Computed values

[r2SCAN] low-density amorphous structure of InGaZnO4 at 5.24 grams per cubic centimetre, O atom (bonded to 1 In and 2 Ga; 3.56 Å from the defect) at interstitial H (charge +1; as a hydroxyl; nearest metals In at 2.8 Å, Zn at 2.9 Å, In at 3.0 Å, Zn at 3.0 Å and In at 3.1 Å) (remark: such values missed their lab check; a learned potential made the glass; includes a lasting rearrangement of the glass): quadrupole coupling C_Q of ¹⁷O = 5.47 MHz, field-gradient asymmetry η = 0.36